Calculations on Bi2ScAlO6 (space group R3) with LDA (remark: doubtful: it includes the strain energy of another functional's geometry) yield a mixing energy relative to BiAlO3 and BiScO3 in the R3c structure of 3.384 meV per atom.